First-principles data

rutile cell of 16 TiO2 formula units with 2 Ti replaced with Al and 1 O atom removed, lowest-energy arrangement considered, -2% biaxial epitaxial strain, (101) film, SG P1, axes as in ideal rutile
functional: r²SCAN+rVV10
remark: not checked against measurements; the rutile cell can't hold a distortion that may lower it; for one orientation of the dopants; the cell is polar, so this may be a frozen ferroelectric's response; undoped rutile TiO2 comes out much too soft; includes local shifts around the defects
ionic polarization from formal charges: 7.5 μC/cm²

BaTiO3 perovskite, orthorhombic Amm2 film, (001) epitaxy, isotropic in-plane strain +2%, pseudocubic b ≥ a
functional: DFT-LDA
remark: not checked against measurements; the cell is polar, so this may be a frozen ferroelectric's response
ionic polarization from formal charges: 25.6 μC/cm²

(Ga, F) co-substituted perovskite SrTiO3 (1 Ga on Ti sites and 1 F on O sites per 8 formula units), min-energy config. found, stress = 0, SG Pm, axes apc ≤ bpc ≤ cpc
functional: DFT-LDA
remark: not checked against measurements; the cell is polar, so this may be a frozen ferroelectric's response; omits the quantum motion that keeps real SrTiO3 non-polar; includes local shifts around the defects
ionic polarization from formal charges: 6.0 μC/cm²